Crystal, Space group, Theory, Magnetic moment [μB per atom]
Ti3WMo2B4, #38, DFT (r2SCAN), 0.00
GeSb3Te6, #11, r2SCAN+rVV10, 0.00
Nb3Se5Br7, #11, r2SCAN+rVV10, 0.00
Ba6Mg11F34, #2, DFT (r2SCAN), 0.00